First-principles data

Te2S3 in P3221; r2SCAN meta-GGA; calculated lowest direct bandgap 1.68 eV
TiO(SO3) in I-4; r2SCAN+U+rVV10; total magnetic moment per atom 0.0 μ_B/atom
cubic SnV7 in Im-3m; r2SCAN meta-GGA; total magnetic moment per atom 0.0 μ_B/atom
cubic FePdZr2 in Fm-3m; r2SCAN meta-GGA; shear modulus 39 GPa; elastic modulus 107 GPa